Simulation summary

Crystal & Symmetry & Theory & Result \\
\hline
SiC: 4H-SiC with 3 C added, in charge state +1, structure 8c1f50 & - & PBEsol & energy relative to the starting structure -5.03 eV \\
Pb$_3$I$_4$Br$_2$ & R$\bar{3}$m, rhombohedral & r2SCAN+rVV10 & formation energy per atom -0.82 eV/atom \\
LuAc$_2$Mg & Fm$\bar{3}$m, cubic & r2SCAN & magnetic moment per atom 0.00 μB per atom \\
Nd2O2Te & I4/mmm & r2SCAN & ρ$_{calc}$ 6.97 g cm⁻³ \\